compound; method; lattice parameter a [Å]; expt.
fluorite cadmium difluoride; rVV10; 5.459; a = 5.39 Å (cF12)